At the r2SCAN meta-GGA level, WPt₄(110) (space group I4/m) shows a surface energy per unit area of 2.35 J m⁻².